According to r2SCAN, Pb substituting for Sb in Ba6PtSb2 (P31m) (1 in 6) has an energy of substitution of 1.0 eV. According to rVV10, a P substitutional on Se in ReTa3S6Se2 (Cm, no. 8) (1 out of 4) has an energy of substitution of 1.2 eV. According to r²SCAN+rVV10+SOC, a Cd substitutional on Au in AuAgBaS2 (C2/m, no. 12) (1 out of 6) (remark: doubtful: it includes the strain energy of another functional's geometry) has an energy of substitution of 0.6 eV. According to HSE06, a Fe substitutional on Ru in Co3Ru3MoW (P-6m2, no. 187) (1 out of 9) has an energy of substitution of 1.7 eV. According to PET-OMat-S (machine-learned potential), Cu substituting for Pd in PdCo3SiGe3 (Cm) (1 in 4) has an energy of substitution of 0.8 eV. According to LDA, a N substitutional on S (site 2 of 3) in MoTa3S6Se2 (Imm2, no. 44) (1 out of 12) (remark: doubtful: it includes the strain energy of another functional's geometry) has an energy of substitution of 0.8 eV. At the PBEsol level, an Au substitutional on Ag in Ag2YSr2 (P4/mbm, no. 127) (1 out of 12) shows an energy of substitution of -1.1 eV. According to LDA, a Ge substitutional on P (site 3 of 3) in Al3Ga4P7 (R3, no. 146) (1 out of 21) (remark: doubtful: it includes the strain energy of another functional's geometry) has an energy of substitution of 1.7 eV. According to LDA, a Ti substitutional on Hf in V2TaHfGe2 (P4mm, no. 99) (1 out of 4) (remark: doubtful: it includes the strain energy of another functional's geometry) has an energy of substitution of 0.1 eV. According to PBEsol, a Nb substitutional on Zn in stannite ZnCu2SiTe4 (1 out of 4) has an energy of substitution of 2.1 eV. According to HSE06, an In substitutional on Nb in Au2Nb (P6/mmm, no. 191) (1 out of 9) (remark: doubtful) has an energy of substitution of 1.0 eV. According to r²SCAN+rVV10, a Sn substitutional on Si in In6ZnSiN8 (P-42m, no. 111) (1 out of 4) (remark: doubtful: it includes the strain energy of another functional's geometry) has an energy of substitution of 2.9 eV. According to LDA, a S substitutional on O (3-fold site) in AgPdO3 (Cmmm, no. 65) (1 out of 18) (remark: doubtful: it includes the strain energy of another functional's geometry) has an energy of substitution of 1.4 eV. According to r²SCAN+SOC, S substituting for Se (site 2 of 4) in Hg5Zn2Se7 (P1) (1 in 14) (remark: doubtful: it includes the strain energy of another functional's geometry) has an energy of substitution of 0.0 eV. According to MACE-MPA-0 (machine-learned potential), Zn substituting for Ga (site 4 of 7) in Ga7AlP2As6 (R3m) (1 in 21) has an energy of substitution of 0.2 eV. According to r²SCAN+SOC, a Pt substitutional on Si in A15 Nb3Si (Pm-3n, no. 223) (1 out of 8) has an energy of substitution of -0.4 eV.